Crystal  System  Functional  Remark  Result
Ni(111) on Si3N4(0001) (α-silicon nitride structure)  -  r2SCAN+rVV10 with HSE06 band edges  -  n-type Schottky barrier height 3.82 eV
Ni2Ga3 on AlP(001)  -  r2SCAN  -  interface energy E_int 1.25 J/m^2
TiMn2 on a 4H-SiC (000-1) substrate  -  r2SCAN with HSE06 band edges  this method failed its lab check  n-type Schottky barrier height 1.56 eV; p-type Schottky barrier height 1.57 eV
PtTe2 on HfSeS  -  r2SCAN+rVV10 with HSE06 band edges  unreliable, as it has next to no gap; this method failed a lab check: barrier for holes  ΔEv (HfSeS relative to PtTe2) -1.408 eV
V (110) contact to GaSe monolayer  -  r2SCAN+rVV10  the sheet didn't stay whole  unrelaxed W_sep 3.643 J/m^2; vertical separation dz at the interface 2.016 Å; work function Φ of the contact 5.058 eV; vacuum level (VL) shift due to the added sheet -0.194 eV
MgLa on ZnO(0001)  -  r2SCAN with HSE06 band edges  this method failed its lab check  n-type Schottky barrier height -0.17 eV; p-type Schottky barrier height 2.67 eV
cubic GaAs (110) on orthorhombic LaFeO3 (100)  -  r2SCAN+rVV10  -  ideal work of separation 1.35 J/m^2; smallest cross-interface atomic separation 1.95 Å; interfacial dipole 1.24 eV
Ir (001) in contact with Ti-terminated PbTiO3 (100)  -  r2SCAN+rVV10 with HSE06 band edges  -  n-type Schottky barrier height 1.00 eV
cubic Nb3Sn (100) on orthorhombic Cu3Ge (001)  -  r2SCAN+rVV10  -  ideal work of separation 2.96 J/m^2; smallest cross-interface atomic separation 2.48 Å; work function of Nb3Sn minus that of Cu3Ge -1.06 eV
Ag(001) on LiGaO2(010) (β-NaFeO2 structure)  -  r2SCAN+rVV10 with HSE06 band edges  -  n-type Schottky barrier height 1.82 eV
η′-Cu6Sn5 (110) on hexagonal Cr2AlC (0001)  -  r2SCAN+rVV10  -  ideal work of separation 3.34 J/m^2; smallest cross-interface atomic separation 2.48 Å; work function of Cu6Sn5 minus that of Cr2AlC -0.30 eV
Ga_Si substitutional impurity at the NiSi2(110)∥Si(110) interface  1.59×10¹⁴ per cm²  HSE06  the reference site may not be converged; an idealized interface; the same calculation in r2SCAN failed its lab check  dopant segregation energy (interface minus Si bulk) -1.31 eV; bulk-to-interface segregation energy ΔE_seg (NiSi2 bulk reference) 0.08 eV; partition energy ΔE_part (NiSi2 − Si) -1.38 eV